Calculated properties

According to DFT-r2SCAN, MnNi$_{2}$Ga$_{3}$ in P4/mmm (using the MnNi$_{2}$Al$_{3}$ cell parameters) has a C33 of 170.6 GPa, a C44 of 95.98 GPa, a maximum site-projected spin moment of 3.332 μ_B, a Hill-averaged Poisson ratio of 0.342, a polycrystalline longitudinal sound velocity of 5.008 km/s and a speed of sound (shear waves, polycrystal) of 2.451 km/s.
According to DFT-HSE06, In5AlP2As4 in P4mm (+2% uniaxial strain along [110], other dimensions held) has a theoretical energy band gap of 0.00 eV.
According to DFT-PBEsol, FeSiAl in I4mm has a total magnetic moment per atom of 0.30 μ_B/atom.
According to DFT-PBEsol, BaSi4O9 in C2 has a Hill shear modulus of 56.10 GPa, a Hill-averaged Young's modulus of 149.7 GPa, a Hill-averaged Poisson ratio of 0.334, a polycrystalline longitudinal sound velocity of 7.392 km/s and a speed of sound (shear waves, polycrystal) of 3.693 km/s.
At the r²SCAN+D3(BJ)-ATM level, C$_{3}$H$_{7}$NO$_{2}$Se in P2$_{1}$2$_{1}$2$_{1}$ shows a volume of 9.6 Å3/atom.
According to DFT-r2SCAN, YTi$_{2}$Ge$_{4}$ in Immm (using the YSc$_{2}$Ge$_{4}$ cell parameters) has a N(E) within ~0.2 eV of E$_{F}$ of 0.615 states/eV per atom.
According to DSH, C$_{3}$ClN in P2$_{1}$/m (at a pressure of 4.5 GPa) has a theoretical min. direct gap of 5.626 eV.
According to DFT-PBEsol, Rb$_{2}$Pt$_{3}$S$_{4}$ in Fmmm (biaxially strained by -3% in the (001) plane, cell otherwise fixed) (remark: doubtful) has a hole effective mass (harmonic mean over directions) of 1.569 m₀.
At the r²SCAN0 level, Cd$_{2}$Hg$_{4}$S$_{3}$Se$_{3}$ in P3m1 (+3.6% biaxial strain parallel to (0001)) shows a theoretical energy band gap of 1.16 eV.
At the HISS+SOC level, C16H12N2O8PtS4 in P-1 (at 6 GPa) shows a CBM effective mass of 0.97 m₀.
According to DFT-HSE06, PbSn$_{4}$S$_{2}$Te$_{3}$ in I4/mmm has a volume of 30.0 Å3/atom.
At the AM05 level, W$_{2}$Ga$_{3}$ in P$\bar{1}$ (remark: doubtful: it includes the strain energy of another functional's geometry) shows an enthalpy of formation of 0.11 eV atom⁻¹.
According to optB86b-vdW, TaIr$_{3}$Al$_{2}$ in P4/mmm (at a pressure of 20 GPa) has a N(E) within ~0.2 eV of E$_{F}$ of 0.249 states/eV per atom.
At the AM05 level, Pd$_{5}$AuBi$_{4}$ in Immm shows a N(E) within ~0.2 eV of E$_{F}$ of 0.469 states/eV per atom.
At the DFT-HSE06 level, ZrIrNiSn in R3m (-2.4% uniaxial strain along [11-20]) shows a theoretical energy band gap of 0.00 eV.
According to DFT-PBEsol, Fe$_{3}$CoMn$_{2}$ in C2/m (-1.6% biaxial strain parallel to (001)) (remark: doubtful) has a unit cell dimension a of 7.670 Å, a unit cell dimension b of 3.380 Å, a lattice constant c of 4.933 Å, a calculated density of 9.184 g/cm³, an average nearest-neighbor distance of 2.407 Å and a shortest bond length from Fe to its first coordination sphere of 2.404 Å.